Calculated properties

- K2PdHg2Cl8 in C2/m, no. 12, biaxial ε∥ = +1.5%, (100) plane: HSE06 hybrid DFT longest distance from K to its first shell of neighbours 4.160 Å, strain normal to the (100) plane -0.378 %
- Cs2K4I5Br in Amm2, no. 38, +1.8% shear, axes [001] and [010]: HSE06 hybrid DFT (remark: doubtful: the cell may not be fully relaxed) longest distance from K to its first shell of neighbours 3.838 Å
- KGaBr6 in P1, no. 1, -1% strain applied along the [001] axis: r2SCAN meta-GGA longest distance from K to its first shell of neighbours 3.795 Å
- K2SnAs2 in Ibam, +1.6% uniaxial strain along [010]: HSE06 hybrid DFT longest distance from K to its first shell of neighbours 4.166 Å, mean transverse strain -0.510 %
- K2CdSiTe4 in Fmm2, no. 42, biaxial ε∥ = +1.5%, (010) plane: HSE06 hybrid DFT longest distance from K to its first shell of neighbours 4.358 Å, strain normal to the (010) plane -0.739 %
- KNaTa2O6 in Amm2, no. 38, biaxial ε∥ = +4.5%, (001) plane: DFT (PBEsol) longest distance from K to its first shell of neighbours 2.933 Å, strain normal to the (001) plane -3.043 %
- KU2Te6 in Immm, no. 71: DFT (PBEsol) longest distance from K to its first shell of neighbours 3.565 Å
- K2Sn4SeS7 in P1, no. 1, biaxial ε∥ = +1%, (010) plane: HSE06 hybrid DFT longest distance from K to its first shell of neighbours 4.077 Å